Computed values

With ωB97M-V//ωB97X-D3(BJ), we obtain for the product complex of the gas-phase protolysis Al(CH3CH(CH3)O)(CH3)2 + CH3OH → Al(CH3O)(CH3)2 + CH3CH(CH3)OH (singlet) (remark: not checked against measurements) a ΔH_298 with respect to the isolated reactants of -88.1 kJ/mol.